Calculated properties

crystal  symmetry  case  theory  remark  result
cubic Mg-Ru-Ni-Ga compound MgRuNiGa  No. 216  -  MACE-MPA-0 (machine-learned potential)  -  VRH shear modulus G 59.74 GPa; E_Hill 156.2 GPa; single-crystal elastic constant C11 189.6 GPa; single-crystal elastic constant C12 107.8 GPa; single-crystal elastic constant C44 77.01 GPa; Poisson's ratio (Hill) 0.307
VSnSe4  C2/m  -  r2SCAN+D3(BJ)  -  ΔE_f -0.6 eV atom⁻¹
monoclinic Ga₅AlN₂As₄  No. 8  S_{N} center (site 1 of 2), 1/6 substitution  DFT-LDA  doubtful: it includes the strain energy of another functional's geometry  ΔE_sub -0.5 eV
tetragonal Ti-Co-Sn compound Ti₄CoSn  No. 124  -  PET-OMat-S (machine-learned potential)  -  mean atomic volume 17 Å^3/atom
orthorhombic ZrNiSi₂ (zirconium nickel silicide)  No. 63  (001) facet, 7.6 Å thick  GGA-PBEsol  -  surface energy per unit area 1.7 J/m²
monoclinic Nb₂MoSe₆ (niobium molybdenum selenide)  No. 12  two-dimensional (2D) nanosheet, 1L  r2SCAN meta-GGA  -  electron work function 5.4 eV
K2CaSn2S4  C2/m  (100) surface, 13.0 Å film  r2SCAN meta-GGA  -  ionization energy 4.3 eV
Ca2PtAu  Amm2  -  rev-vdW-DF2  -  density of states N(E) averaged over approximately E_F ± 0.2 eV 0.347 states/eV per atom; mean Fermi velocity ⟨v_F⟩ 6.826 10⁵ m/s
K2NaInBr4  P2/m  Pb substituting for Na, 1 in 4  DD-r2SCANH  doubtful  calculated largest energy gap near the Fermi level 2.685 eV
orthorhombic V-Mo-Ru compound VMoRu₆  No. 38  -  PET-OMAD-S (machine-learned potential)  -  mean atomic volume 13 Å^3/atom
kesterite-type Cu₂ZnSnSe₄  -  S_{Se} center, 1/20 substitution  r2SCAN meta-GGA  -  calculated energy gap between occupied and unoccupied states 0.100 eV
rhombohedral K₂HF  No. 166  -  DFT-LDA  -  average electron effective mass 0.54 m_0